DFT results

| Crystal | Space group | Functional | Energy of mixing from Sc3AlN4 and YSc3N4 in the Pm-3m structure [meV/atom] |
|---|---|---|---|
| YSc6AlN8 | Fm-3m, No. 225 | GGA-PBE | -23.27 |